First-principles data

Crystal; Case; Functional; Remark; Relaxation volume of the defect with charge +2, electron chemical potential at the VBM [Å^3]; Relaxation volume ΔV_rel of the +2 charge state, Fermi energy at the conduction band edge [Å^3]
rutile GeO2; Tc-for-Ge substitution, most stable geometry for each charge state; HSE06 hybrid DFT; not checked against measurements; 5.0; 21.9